Calculated properties

With PBEsol, we obtain for Nb$_2$TiVO$_8$ (Cmmm, orthorhombic) a bulk modulus of 229 GPa.
With MACE-MPA-0 (machine-learned potential), we obtain for Y$_8$C$_2$BiSb$_3$ (Amm2, orthorhombic) a bulk modulus of 65 GPa.
Calculations on Sr4NiO6 (R-3c) with PBEsol yield a bulk modulus of 102 GPa.
Calculations on Sc$_5$Te$_3$ (P6$_3$/mcm, hexagonal) with PET-OMAD-S (machine-learned potential) yield a bulk modulus of 74 GPa.
Calculations on Fe3Pt4Ni2 (C2/m) with SevenNet-0 (machine-learned potential) yield a bulk modulus of 197 GPa.
With PET-OMat-S (machine-learned potential), we obtain for TlNiGaF$_6$ (P312, trigonal) a bulk modulus of 39 GPa.
Calculations on Cs2SiH6 (Fm-3m) with PBEsol yield a bulk modulus of 19 GPa.
Calculations on Mg2Hg2PbGe3As8 (C2) with PET-OMat-S (machine-learned potential) yield a bulk modulus of 47 GPa.
With PET-OMAD-S (machine-learned potential), we obtain for Mg$_6$La$_2$Ge$_3$ (P$\bar{6}$2m, hexagonal) a bulk modulus of 51 GPa.
Calculations on FeCo$_3$Ni$_8$ (P$\bar{3}$1m, trigonal) with MEAM (force field) yield a bulk modulus of 201 GPa.
With r2SCAN, we obtain for Ru2SnPb3 (Fmm2) a bulk modulus of 108 GPa.
With r2SCAN, we obtain for Zr$_2$Pt$_2$GeSi (R3m, rhombohedral) a bulk modulus of 161 GPa.
Calculations on Mg2Cd2S3Se (P4/mmm) with AM05 yield a bulk modulus of 75 GPa.
Calculations on Li$_2$BaSrSb$_2$ (P$\bar{3}$m1, trigonal) with PET-MAD-S 1.6+D3(BJ) (machine-learned potential) yield a bulk modulus of 34 GPa.
With PBEsol, we obtain for GaSn2Sb (I-42d) a bulk modulus of 44 GPa.
With SevenNet-0 (machine-learned potential), we obtain for CaIn$_2$PbBr$_6$ (R3, rhombohedral) a bulk modulus of 22 GPa.
Calculations on Zr$_2$Zn$_3$ (Cmcm, orthorhombic) with MACE-MPA-0 (machine-learned potential) yield a bulk modulus of 82 GPa.
With r2SCAN, we obtain for Sc6N5 (C2/m) a bulk modulus of 175 GPa.
With HSE06, we obtain for MgCdS2 (P-4m2) a bulk modulus of 59 GPa.
With PET-OMAD-S (machine-learned potential), we obtain for Pd$_3$B (P6$_3$22, hexagonal) a bulk modulus of 194 GPa.
With PBEsol, we obtain for Ca$_3$Mg$_2$Ga (Cmmm, orthorhombic) a bulk modulus of 30 GPa.
With PET-MAD-S 1.6 (machine-learned potential), we obtain for Na$_4$MoN$_2$SO (P1, triclinic) a bulk modulus of 36 GPa.
With r2SCAN, we obtain for rock-salt lutetium monoselenide a bulk modulus of 93 GPa.
With PBEsol, we obtain for LaRuFeP2 (I-4m2) a bulk modulus of 129 GPa.